## potassium gold phosphide K5AuP2 in No. 166
MACE-MPA-0+D3(BJ) (machine-learned potential) results
elastic constant C44: 4.73 GPa
Poisson's ratio (Hill average): 0.328
longitudinal speed of sound in a polycrystal: 3.366 km/s
transverse speed of sound in a polycrystal: 1.702 km/s
elastic Debye temperature: 186.6 K

## lithium yttrium rhodium arsenide LiYRhAs in No. 216
PBEsol results
elastic constant C44: 49.23 GPa
Poisson's ratio (Hill average): 0.337
longitudinal speed of sound in a polycrystal: 4.819 km/s
transverse speed of sound in a polycrystal: 2.387 km/s
elastic Debye temperature: 316.6 K

## intermetallic NbTa2W3 in No. 123
PET-MAD-S 1.6 (machine-learned potential) results
elastic constant C44: 63.86 GPa
Poisson's ratio (Hill average): 0.351
longitudinal speed of sound in a polycrystal: 3.933 km/s
transverse speed of sound in a polycrystal: 1.883 km/s
elastic Debye temperature: 245.6 K

## Ti4RuAlN2 in P-6m2
PET-MAD-S 1.6 (machine-learned potential) results
elastic constant C44: 71.83 GPa
Poisson's ratio (Hill average): 0.260

## BaSrInRh3O8 in No. 160
PBEsol results
elastic constant C44: 10.29 GPa
highest zone-centre vibration of the computed cell: 569.0 cm⁻¹
Poisson's ratio (Hill average): 0.389

## intermetallic MgAuCuGa in No. 216
SG4 results
elastic constant C44: 52.78 GPa
Poisson's ratio (Hill average): 0.415

## Ca2Sn2SbP in No. 99
PET-MAD-S 1.6 (machine-learned potential) results
elastic constant C44: 17.01 GPa
Poisson's ratio (Hill average): 0.267
longitudinal speed of sound in a polycrystal: 3.977 km/s
transverse speed of sound in a polycrystal: 2.243 km/s
elastic Debye temperature: 243.0 K

## MgLaCu2 in P63/mmc
PET-OMAD-S (machine-learned potential) results
elastic constant C44: 23.01 GPa
Poisson's ratio (Hill average): 0.349
longitudinal speed of sound in a polycrystal: 3.907 km/s
transverse speed of sound in a polycrystal: 1.881 km/s
elastic Debye temperature: 231.9 K

## BeHg4S4Se in No. 160
MACE-MPA-0 (machine-learned potential) results
elastic constant C44: 12.68 GPa
Poisson's ratio (Hill average): 0.398
longitudinal speed of sound in a polycrystal: 3.163 km/s
transverse speed of sound in a polycrystal: 1.303 km/s
elastic Debye temperature: 149.9 K

## intermetallic TaRuNiCu in No. 119
MACE-MPA-0 (machine-learned potential) results
elastic constant C44: 118.5 GPa
Poisson's ratio (Hill average): 0.339
longitudinal speed of sound in a polycrystal: 5.347 km/s
transverse speed of sound in a polycrystal: 2.641 km/s
elastic Debye temperature: 369.0 K

## KGaPo2 in I4/mcm
PET-MAD-S 1.6 (machine-learned potential) results
elastic constant C44: 11.49 GPa
Poisson's ratio (Hill average): 0.241
longitudinal speed of sound in a polycrystal: 2.486 km/s
transverse speed of sound in a polycrystal: 1.452 km/s
elastic Debye temperature: 147.3 K

## SrRhAl6 in P4/mmm
PET-MAD-S 1.6 (machine-learned potential) results
elastic constant C44: 52.77 GPa
Poisson's ratio (Hill average): 0.238
longitudinal speed of sound in a polycrystal: 6.146 km/s
transverse speed of sound in a polycrystal: 3.602 km/s
elastic Debye temperature: 440.7 K

## barium lanthanum oxide Ba3La4O9 in No. 146
PBEsol results
elastic constant C44: 23.88 GPa
Poisson's ratio (Hill average): 0.354
longitudinal speed of sound in a polycrystal: 4.786 km/s
transverse speed of sound in a polycrystal: 2.277 km/s
elastic Debye temperature: 284.5 K

## CdZn2S2Te in No. 156
PET-OMat-S (machine-learned potential) results
elastic constant C44: 19.04 GPa
Poisson's ratio (Hill average): 0.314
longitudinal speed of sound in a polycrystal: 4.109 km/s
transverse speed of sound in a polycrystal: 2.139 km/s
elastic Debye temperature: 242.8 K

## Ti2NiGa in P4/mmm
MACE-MPA-0 (machine-learned potential) results
elastic constant C44: 78.71 GPa
Poisson's ratio (Hill average): 0.333
longitudinal speed of sound in a polycrystal: 5.520 km/s
transverse speed of sound in a polycrystal: 2.762 km/s
elastic Debye temperature: 378.5 K

## strontium lead copper arsenide SrPbCu2As2 in No. 164
HSE06 results
elastic constant C44: 34.60 GPa
Poisson's ratio (Hill average): 0.253
longitudinal speed of sound in a polycrystal: 3.988 km/s
transverse speed of sound in a polycrystal: 2.293 km/s
elastic Debye temperature: 270.4 K